Calculated properties

an isolated pair of neutral C and Ru atoms, lowest electronic state found, spin-unrestricted by scalar-relativistic LDA (remark: unlike r2SCAN's) => number of unpaired electrons (n_α − n_β) at r = 0.15 Å 0.00
an isolated pair of neutral P and Bi atoms, lowest electronic state found, spin-unrestricted by scalar-relativistic r2SCAN (remark: spin-contaminated, so the true ground state's may differ) => number of unpaired electrons (n_α − n_β) at r = 0.5 Å 2
two-atom system of uncharged Sc and Mn in free space, lowest-energy spin-unrestricted solution found by scalar-relativistic MP2 (remark: unlike r2SCAN's) => number of unpaired electrons (n_α − n_β) at r = 1.3 Å 0.00, number of unpaired electrons (n_α − n_β) at r = 2 Å 0.00
two-atom system of uncharged H and Cs in free space, lowest-energy spin-unrestricted solution found by scalar-relativistic r2SCAN (remark: spin-contaminated, so the true ground state's may differ) => number of unpaired electrons (n_α − n_β) at r = 0.45 Å 0.00, number of unpaired electrons (n_α − n_β) at r = 0.5 Å 0.00, number of unpaired electrons (n_α − n_β) at r = 0.8 Å 0.00
two-atom system of uncharged Co and Pt in free space, lowest-energy spin-unrestricted solution found by scalar-relativistic r2SCAN => number of unpaired electrons (n_α − n_β) at r = 0.35 Å 1, number of unpaired electrons (n_α − n_β) at r = 0.4 Å 1, number of unpaired electrons (n_α − n_β) at r = 0.45 Å 1, number of unpaired electrons (n_α − n_β) at r = 0.5 Å 1, number of unpaired electrons (n_α − n_β) at r = 0.7 Å 3, number of unpaired electrons (n_α − n_β) at r = 0.8 Å 3
two-atom system of uncharged Li and I in free space, lowest-energy spin-unrestricted solution found by scalar-relativistic MP2 (remark: unlike r2SCAN's) => number of unpaired electrons (n_α − n_β) at r = 0.15 Å 2
an isolated pair of neutral Na and La atoms, lowest electronic state found, spin-unrestricted by scalar-relativistic r2SCAN => number of unpaired electrons (n_α − n_β) at r = 1.1 Å 4, number of unpaired electrons (n_α − n_β) at r = 1.3 Å 2, number of unpaired electrons (n_α − n_β) at r = 1.8 Å 2, number of unpaired electrons (n_α − n_β) at r = 2 Å 2, number of unpaired electrons (n_α − n_β) at r = 2.2 Å 2, number of unpaired electrons (n_α − n_β) at r = 2.8 Å 2
an isolated pair of neutral N and Mn atoms, lowest electronic state found, spin-unrestricted by scalar-relativistic Hartree-Fock (remark: unlike r2SCAN's) => number of unpaired electrons (n_α − n_β) at r = 0.2 Å 2, number of unpaired electrons (n_α − n_β) at r = 0.25 Å 2, number of unpaired electrons (n_α − n_β) at r = 0.3 Å 2, number of unpaired electrons (n_α − n_β) at r = 0.35 Å 2, number of unpaired electrons (n_α − n_β) at r = 0.4 Å 2, number of unpaired electrons (n_α − n_β) at r = 0.45 Å 2
two-atom system of uncharged Y and Te in free space, lowest-energy spin-unrestricted solution found by scalar-relativistic LDA (remark: unlike r2SCAN's) => number of unpaired electrons (n_α − n_β) at r = 1.6 Å 1
two-atom system of uncharged Mo and Xe in free space, lowest-energy spin-unrestricted solution found by scalar-relativistic r2SCAN => number of unpaired electrons (n_α − n_β) at r = 2.4 Å 6, number of unpaired electrons (n_α − n_β) at r = 2.6 Å 6, number of unpaired electrons (n_α − n_β) at r = 2.8 Å 6, number of unpaired electrons (n_α − n_β) at r = 3 Å 6, number of unpaired electrons (n_α − n_β) at r = 3.25 Å 6, number of unpaired electrons (n_α − n_β) at r = 3.5 Å 6